Simulation summary

## Fe7Co2 (space group P-3m1), +1% biaxial strain in the (0001) plane
PBEsol results
cell length a: 4.002 Å
unit-cell edge length c: 7.234 Å
crystallographic density Dx: 8.418 g/cm³
average nearest-neighbor distance ⟨dNN⟩: 2.401 Å
shortest Co nearest-neighbour distance: 2.397 Å
longest Co–neighbour distance in the first coordination sphere: 2.447 Å

## Lu2NbVO8 (space group #5), at 4.5 GPa
PET-MAD-S 1.6 (machine-learned potential) results
volume: 11 Å^3/atom

## KAlSe2 (space group #122)
MS2 results
computed Eg: 3.5 eV

## Sr2Mg5Si3 (space group #99)
r2SCAN+D4 results
volume: 24 Å^3/atom

## LiBrI6 (space group #166)
HSE06 results
computed Eg: 1.9 eV

## RbKMoCl4Br2 (space group #5), -2.4% uniaxial strain along [001]
PBEsol+DMFT results
computed Eg: 0.0 eV

## Hf2Co3NiSi4 (space group #115)
PET-OMat-S (machine-learned potential) results
GH: 89.46 GPa
Hill-averaged Young's modulus: 230.6 GPa
elastic constant C11: 272.0 GPa
elastic constant C12: 130.6 GPa
elastic constant C13: 135.2 GPa
elastic constant C33: 291.6 GPa

## CoIrCuZn (space group #216)
PBEsol results
crystallographic density Dx: 12.73 g/cm³
average nearest-neighbor distance ⟨dNN⟩: 2.525 Å
cell length a: 5.832 Å
mean Co-site bond distance (CN = 8): 2.525 Å